Au6InSn [P4/mmm, tetragonal] by LAK → atomic volume 21 A^3/atom
TaW2ReSe8 [Pmm2, orthorhombic], uniaxial strain ε = -1.6% along [001] by PBE+D3(BJ) → total magnetic moment per atom 0.0 μB/atom